{"formula": "TiCe", "sg": "R3̄m, #166", "xc": "GGA-PBEsol", "density [g/cm³]": 7.566, "mean distance to the nearest neighbour [Å]": 3.032, "lattice constant a [Å]": 3.032, "mean distance from the Ti site to its 12 nearest neighbours [Å]": 3.080}
{"formula": "HfAl₂CaO₆", "sg": "I4̄2m, #121", "xc": "r2SCAN meta-GGA", "density [g/cm³]": 6.311, "mean distance to the nearest neighbour [Å]": 1.946, "lattice constant a [Å]": 5.132, "lattice constant c [Å]": 7.364, "mean distance from the Ca site to its 12 nearest neighbours [Å]": 2.611}
{"formula": "PtTaSe₄", "sg": "P2/m, #10", "xc": "PBE+D3(BJ)", "density [g/cm³]": 8.813, "mean distance to the nearest neighbour [Å]": 2.556, "lattice constant a [Å]": 5.742, "lattice constant b [Å]": 3.628, "lattice constant c [Å]": 6.258, "β of the conventional cell [°]": 90.48}
{"formula": "W₂Ni", "sg": "Fm3̄m, #225", "xc": "GGA-PBE", "density [g/cm³]": 14.70, "mean distance to the nearest neighbour [Å]": 2.501, "lattice constant a [Å]": 5.776, "mean distance from the W site to its 4 nearest neighbours [Å]": 2.501}
{"formula": "InRbBr₄", "sg": "P2₁/c, #14", "xc": "GGA-PBEsol", "density [g/cm³]": 4.208, "mean distance to the nearest neighbour [Å]": 2.755, "lattice constant a [Å]": 7.994, "lattice constant b [Å]": 7.215, "lattice constant c [Å]": 7.139, "β of the conventional cell [°]": 94.77}
{"formula": "Sc2GaAlO6", "sg": "Cm", "xc": "GGA-PBEsol", "density [g/cm³]": 4.442, "mean distance to the nearest neighbour [Å]": 1.909, "lattice constant a [Å]": 11.70, "lattice constant b [Å]": 3.115, "lattice constant c [Å]": 5.818, "β of the conventional cell [°]": 94.66}
{"formula": "4H-ZnS", "xc": "GGA-PBEsol", "density [g/cm³]": 4.216, "mean distance to the nearest neighbour [Å]": 2.318, "lattice constant a [Å]": 3.783, "lattice constant c [Å]": 12.39, "shortest distance from Zn to another atom [Å]": 2.317, "observed": "a = 3.81, c = 12.46 Å (4H); ZnS (α (hexagonal), P63mc): density 4.09 g/cm³ (theoretical density)"}
{"formula": "Hg4CdTe5", "sg": "Imm2", "xc": "DFT-LDA", "density [g/cm³]": 7.690, "mean distance to the nearest neighbour [Å]": 2.789, "lattice constant a [Å]": 4.574, "lattice constant b [Å]": 22.80, "lattice constant c [Å]": 6.430, "mean distance from the Cd site to its 4 nearest neighbours [Å]": 2.785}
{"formula": "FeMgZnH₆", "sg": "F4̄3m, #216", "xc": "GGA-PBEsol", "density [g/cm³]": 4.138, "mean distance to the nearest neighbour [Å]": 1.692, "lattice constant a [Å]": 6.243, "mean distance from the Zn site to its 12 nearest neighbours [Å]": 2.207}
{"formula": "face-centered cubic Ti", "case": "-0.8% uniaxial deformation along [110]", "xc": "GGA-PBEsol", "density [g/cm³]": 4.782, "mean distance to the nearest neighbour [Å]": 2.844, "shortest distance from Ti to its first shell of neighbours [Å]": 2.844, "longest distance from Ti to its first shell of neighbours [Å]": 2.870, "mean transverse strain [%]": 0.285, "observed": "unstrained Ti (P63/mmc): density 4.5 g/cm³ (wire)"}
{"formula": "Hg₆S₂Se₃Te", "sg": "P3m1, #156", "xc": "r2SCAN meta-GGA", "density [g/cm³]": 7.671, "mean distance to the nearest neighbour [Å]": 2.640, "lattice constant a [Å]": 4.362, "lattice constant c [Å]": 21.44, "mean distance from the Hg site to its 4 nearest neighbours [Å]": 2.677}
{"formula": "Au₄Fe", "sg": "R3̄m, #166", "xc": "GGA-PBE", "density [g/cm³]": 16.48, "mean distance to the nearest neighbour [Å]": 2.787, "lattice constant a [Å]": 2.896, "lattice constant c [Å]": 35.12, "mean distance from the Au site to its 12 nearest neighbours [Å]": 2.908}
{"formula": "SnGe3Te4", "sg": "C2/m", "xc": "r2SCAN meta-GGA", "density [g/cm³]": 6.270, "mean distance to the nearest neighbour [Å]": 2.972, "lattice constant a [Å]": 14.23, "lattice constant b [Å]": 4.293, "lattice constant c [Å]": 7.460, "β of the conventional cell [°]": 100.2}
{"formula": "PtCo", "sg": "Pm3̄m, #221", "xc": "GGA-PBE", "density [g/cm³]": 15.36, "mean distance to the nearest neighbour [Å]": 2.613, "lattice constant a [Å]": 3.017, "mean distance from the Pt site to its 8 nearest neighbours [Å]": 2.613, "observed": "PtCo (P4/mmm): density 15.5 g/cm³"}
{"formula": "Ge₃Hf₃N₈", "sg": "Pm, #6", "xc": "DFT-LDA", "density [g/cm³]": 7.396, "mean distance to the nearest neighbour [Å]": 1.897, "lattice constant a [Å]": 8.036, "lattice constant b [Å]": 3.255, "lattice constant c [Å]": 8.155, "β of the conventional cell [°]": 114.4}
{"formula": "In2GaAlO6", "sg": "Cm", "xc": "GGA-PBEsol", "density [g/cm³]": 6.266, "mean distance to the nearest neighbour [Å]": 1.946, "lattice constant a [Å]": 11.22, "lattice constant b [Å]": 3.099, "lattice constant c [Å]": 6.644, "β of the conventional cell [°]": 104.3}
{"formula": "rock-salt GaAs", "xc": "r2SCAN meta-GGA", "density [g/cm³]": 6.347, "mean distance to the nearest neighbour [Å]": 2.665, "lattice constant a [Å]": 5.329, "shortest distance from Ga to another atom [Å]": 2.665, "observed": "GaAs (zincblende, F-43m): density 5.3 g/cm³ (300 K)"}
{"formula": "Zn₅HgS₆", "sg": "P3m1, #156", "xc": "GGA-PBEsol", "density [g/cm³]": 4.957, "mean distance to the nearest neighbour [Å]": 2.329, "lattice constant a [Å]": 3.830, "lattice constant c [Å]": 18.98, "mean distance from the Hg site to its 4 nearest neighbours [Å]": 2.497}
{"formula": "In₂B₂AsSb₃", "sg": "Imm2, #44", "case": "P = 0.5 GPa", "xc": "r2SCAN meta-GGA", "density [g/cm³]": 6.178, "mean distance to the nearest neighbour [Å]": 2.348, "mean distance from the B site to its 6 nearest neighbours [Å]": 2.689}
{"formula": "Ta3VN4O4", "sg": "Cm", "xc": "r2SCAN meta-GGA", "density [g/cm³]": 7.558, "mean distance to the nearest neighbour [Å]": 1.887, "lattice constant a [Å]": 12.85, "lattice constant b [Å]": 3.852, "lattice constant c [Å]": 6.669, "β of the conventional cell [°]": 108.1}
{"formula": "B5N2Sb2As", "sg": "C2", "xc": "GGA-PBEsol", "density [g/cm³]": 5.798, "mean distance to the nearest neighbour [Å]": 1.785, "lattice constant a [Å]": 9.998, "lattice constant b [Å]": 4.481, "lattice constant c [Å]": 7.091, "β of the conventional cell [°]": 133.8}
{"formula": "ordered InP₀.₅As₀.₅", "sg": "P4̄m2, #115", "xc": "GGA-PBE", "density [g/cm³]": 4.969, "mean distance to the nearest neighbour [Å]": 2.623, "lattice constant a [Å]": 4.297, "lattice constant c [Å]": 12.15, "mean distance from the In site to its 4 nearest neighbours [Å]": 2.631}
{"formula": "ZnLi", "sg": "P4₂/mmc, #131", "xc": "GGA-PBEsol", "density [g/cm³]": 4.263, "mean distance to the nearest neighbour [Å]": 2.635, "lattice constant a [Å]": 4.273, "lattice constant c [Å]": 6.173}
{"formula": "MoTaN₂", "sg": "Imm2, #44", "xc": "r2SCAN meta-GGA", "density [g/cm³]": 12.08, "mean distance to the nearest neighbour [Å]": 2.183, "lattice constant a [Å]": 2.924, "lattice constant b [Å]": 5.712, "lattice constant c [Å]": 5.017, "mean distance from the Mo site to its 6 nearest neighbours [Å]": 2.210}